Within MS2, tetragonal MgCd2Hg2Te5 (magnesium cadmium mercury telluride) in I-4m2, tetragonal (+2% uniaxial strain along [001]) is found to have a calculated minimum direct band gap of 0.422 eV.
Within LDA, monoclinic HfZrSe2Te2 in P2/m, monoclinic is found to have an E_form of -1.08 eV per atom.
Ti4CuNi in P4/mmm (at 2 GPa) was studied in HISS, where its density of states N(E) averaged over approximately EF ± 0.2 eV equals 0.469 states/eV per atom.
Within HSE06, hexagonal Hf2TlC (hafnium thallium carbide) in P6_3/mmc, hexagonal (+1.5% uniaxial strain along [0001]) is found to have a calculated VBM–CBM gap of 0.00 eV.
orthorhombic Co2BC3 in Fmmm, orthorhombic was studied in r²SCAN (remark: doubtful), where its E_form equals 0.31 eV per atom.
Within PBEsol, InGa4N5 in Cm is found to have a conduction-band effective mass of 0.12 m0.
W2NiAl3 in R-3m was studied in r²SCAN, where its E_form equals -0.30 eV per atom.
orthorhombic MoO3 was studied in rev-vdW-DF2, where its conduction-band effective mass equals 0.93 m0.